First-principles data

r²SCAN, for its lowest face run on δ′-niobium nitride finished: E_surf = 2.40 J/m², WF = 3.72 eV [experiment: NbN (phase not stated): work function = 3.92 eV]
r2SCAN meta-GGA run on TmFe2Al (Pmma), (001) surface (remark: on (001), with the saddle 0.51 eV below the gas) finished: r2SCAN activation energy for H2O dissociation from the gas phase = 0.00 eV